First-principles data

[TPSS] Ba2NiSbO6 (space group Fm-3m): enthalpy of formation = -1.9 eV/atom
[r2SCAN meta-GGA] W2MoAl (space group P42/mmc): enthalpy of formation = -0.1 eV/atom
[DFT (PBEsol)] CaAu2GeS2Se2 (space group C2): enthalpy of formation = -0.6 eV/atom
[PET-OMat-S (machine-learned potential)] ordered Mg0.4Cd0.2Zn0.4S (space group R3m): enthalpy of formation = -1.0 eV/atom